First-principles data

PET-MAD-S 1.6 (machine-learned potential) predicts that CaScTaAu$_2$ (I$\bar{4}$m2) has a lowest optical-branch frequency at the BZ center (negative for an imaginary mode) of 78.48 cm⁻¹.

HSE06 gives KInO$_2$ (R$\bar{3}$m) a V/N of 14.5 Å3/atom.

vdW-DF3-opt1 predicts that PdSe (P42/mmc) (at 6 GPa) has a calculated electronic band gap of 0.00 eV. As measured, PdSe (B34, P42/m) has a band gap of 0.2 eV (polycrystal, thermal gap, n-type).

HSE06 predicts that ordered Cd$_{0.75}$Hg$_{0.25}$Se (Pm$\bar{3}$m) has a V/N of 23.1 Å3/atom.

PBEsol predicts that Sr$_2$Au$_4$ZnAgAl$_4$ (C2/m) (external pressure of 1 GPa) has a lowest optical-branch frequency at the BZ center (negative for an imaginary mode) of 43.86 cm⁻¹.

SevenNet-l3i5 (machine-learned potential) predicts that MgZn$_2$Al$_2$O$_6$ (R3m) has a bulk modulus B$_0$ of 161 GPa.

PBEsol predicts that Ra$_2$AsI (R$\bar{3}$m) (ε_[11$\bar{2}$0] = -3%, uniaxial) has a V/N of 43.4 Å3/atom.

PET-OMAD-S (machine-learned potential) gives HfRu2Ge (Fm-3m) a bulk modulus B$_0$ of 223 GPa.